Simulation summary

Compound & Symmetry & Case & Method & Remark & Result \\
\hline
CaBiSe2Br & C2/m & biaxially strained by +1.5% in the (001) plane, cell otherwise fixed & N12 & - & electron band mass 0.29 m₀ \\
MoSiC2 & R3m & - & GGA-PBEsol & - & E_form 0.19 eV per atom \\
Zr2SnS4Te2 & Cm & - & rVV10 & - & calculated energy gap 0.00 eV \\
LiAlW2O8 & P-3m1 & - & HSE & - & calculated energy gap 6.16 eV \\
Sc3SbIn2F14 & Imm2 & at p = 20 GPa & r²SCAN & - & atomic volume 12.7 Å³/atom \\
LiNbRhTl & F-43m & - & r²SCAN & - & bulk modulus 147 GPa \\
Ag7Ni2 & I4/mmm & started as Immm & SOGGA11 & - & DOS near E_F (about ±0.2 eV) 0.668 states/eV per atom; maximum spin magnetic moment on a single atom 0.516 Bohr magnetons; total-energy difference E − E_I4/mmm -45.79 meV per atom \\
BaSrCdP2 & Cmc2_1 & constrained to the BaSrZnP2 lattice & LDA & - & electron band mass 0.33 m₀ \\
LiCuHgSiS4 & I-4 & - & HSE & - & calculated energy gap 2.20 eV \\
Mg4ScSe5 & I4/mmm & - & GGA-PBEsol & - & E_form -1.32 eV per atom \\
Ti5Ru3 & Im-3m & - & HSE12s & - & bulk modulus 207 GPa \\
Ag2CoSiTe4 & I-4 & - & HSE & not the ground state & net magnetic moment μ 0.38 μB/atom \\
Zr3NbIn2C2 & P3m1 & - & r²SCAN & - & lattice parameter along the a axis 3.316 angstrom; c lattice constant 14.87 angstrom; theoretical density 7.276 g/cm3; average nearest-neighbor distance 2.480 angstrom \\
Zn3STe2 & C222 & -1.5% isotropic strain within the (001) plane & HSE & - & longest S–X distance (X = first-shell neighbor) 2.448 angstrom; ε_zz (z normal to the (001) plane) 1.239 % \\
FeCo4Pd2Pt3 & Pmm2 & - & GGA-PBEsol & - & calculated energy gap 0.00 eV \\
SrAl2P2 & P6_3/mmc & - & LDA & - & atomic volume 21.9 Å³/atom \\